Crystal & Space group & System & Theory & Remark & Result \\
\hline
B1 MgO & - & Ag substituting for Mg (Ag(Mg)), q = -1, without phonon-carrier scattering & r2SCAN + T-matrix and Boltzmann transport & this method missed its lab check on dopants that give free carriers; the defect's scattering is probably a little low & threshold defect concentration (lowering the lattice thermal conductivity at 300 K by 10%) 2.4e+19 cm⁻³; threshold defect concentration (lowering the lattice thermal conductivity at 300 K by 50%) 3.7e+20 cm⁻³ \\
zinc-blende InP & F-43m & Nb substituting for In (Nb(In)), neutral defect with 2 unpaired electrons & r2SCAN + T-matrix and Boltzmann transport & this method missed its lab check; leaves out scattering by the defect's spin or reorientation & threshold defect concentration (lowering the lattice thermal conductivity at 300 K by 10%) 1.4e+19 cm⁻³; threshold defect concentration (lowering the lattice thermal conductivity at 300 K by 50%) 2e+20 cm⁻³ \\
zinc-blende BP & - & Ge substituting for B (Ge(B)), q = +1, without phonon-carrier scattering & r2SCAN + T-matrix and Boltzmann transport & this method missed its lab check on dopants that give free carriers & threshold defect concentration (lowering the lattice thermal conductivity at 300 K by 10%) 1.5e+18 cm⁻³; threshold defect concentration (lowering the lattice thermal conductivity at 300 K by 50%) 3.9e+19 cm⁻³ \\
monoclinic Ga2O3 & - & Zr substituting for Ga (Zr(Ga)), octahedrally coordinated Ga site, q = +1, without phonon-carrier scattering, orientation-averaged & HSE06 (partly with r2SCAN force constants) + T-matrix and Boltzmann transport & the same calculation in r2SCAN missed its lab check on dopants that give free carriers; the defect's scattering is probably a little low & threshold defect concentration (lowering the lattice thermal conductivity at 300 K by 10%) 9.4e+19 cm⁻³ \\
wurtzite AlN & - & vanadium substituting for Al, charge q = 0, 2S = 2, direction-averaged & PBEsol (partly with r2SCAN force constants) + T-matrix and Boltzmann transport & the same calculation in r2SCAN missed its lab check; leaves out scattering by the defect's spin or reorientation & threshold defect concentration (lowering the lattice thermal conductivity at 300 K by 10%) 7.2e+18 cm⁻³; threshold defect concentration (lowering the lattice thermal conductivity at 300 K by 50%) 1.3e+20 cm⁻³ \\
bixbyite In2O3 & - & Ga substituting for In (Ga(In)), In site with S6 symmetry, neutral charge state & r2SCAN + T-matrix and Boltzmann transport & this method missed its lab check & threshold defect concentration (lowering the lattice thermal conductivity at 300 K by 10%) 4.3e+20 cm⁻³ \\
c-Si & - & interstitial Li (Li(i)), q = +1, without phonon-carrier scattering & HSE06 (partly with r2SCAN force constants) + T-matrix and Boltzmann transport & the same calculation in r2SCAN missed its lab check on dopants that give free carriers & threshold defect concentration (lowering the lattice thermal conductivity at 300 K by 10%) 5.3e+19 cm⁻³ \\
zinc-blende GaP & - & interstitial Mg (Mg(i)), q = +2, without phonon-carrier scattering & PBEsol (partly with r2SCAN force constants) + T-matrix and Boltzmann transport & the same calculation in r2SCAN missed its lab check on dopants that give free carriers; the defect's scattering is probably a little low & threshold defect concentration (lowering the lattice thermal conductivity at 300 K by 10%) 9.1e+18 cm⁻³; threshold defect concentration (lowering the lattice thermal conductivity at 300 K by 50%) 1.4e+20 cm⁻³ \\
C & Fd-3m & interstitial Cl (Cl(i)), q = +1, without phonon-carrier scattering & r2SCAN + T-matrix and Boltzmann transport & this method missed its lab check on dopants that give free carriers & threshold defect concentration (lowering the lattice thermal conductivity at 300 K by 10%) 1.2e+18 cm⁻³; threshold defect concentration (lowering the lattice thermal conductivity at 300 K by 50%) 1.5e+19 cm⁻³ \\
cubic AlAs & - & P substituting for As (P(As)), zero net charge & r2SCAN + T-matrix and Boltzmann transport & this method missed its lab check & threshold defect concentration (lowering the lattice thermal conductivity at 300 K by 10%) 1.3e+19 cm⁻³; threshold defect concentration (lowering the lattice thermal conductivity at 300 K by 50%) 2.2e+20 cm⁻³ \\
4H-SiC & P63mc & Ag on Si's site, 4H polytype, hexagonal (h) Si site, neutral, 3 unpaired electrons, averaged over directions & PBEsol (partly with r2SCAN force constants) + T-matrix and Boltzmann transport & the same calculation in r2SCAN missed its lab check; leaves out scattering by the defect's spin or reorientation; from a small supercell, whose images affect the defect strongly & threshold defect concentration (lowering the lattice thermal conductivity at 300 K by 10%) 1.2e+18 cm⁻³; threshold defect concentration (lowering the lattice thermal conductivity at 300 K by 50%) 4e+19 cm⁻³ \\
ZnInGaO4 & R3m & interstitial Li (Li(i)), ordered approximant, +1 charged defect, excl. free-carrier scattering, directional avg. & PBEsol (partly with r2SCAN force constants) + T-matrix and Boltzmann transport & the same calculation in r2SCAN missed its lab check on dopants that give free carriers; the defect's scattering is probably a little low; the real, disordered material conducts heat much less well & threshold defect concentration (lowering the lattice thermal conductivity at 300 K by 10%) 7.9e+19 cm⁻³ \\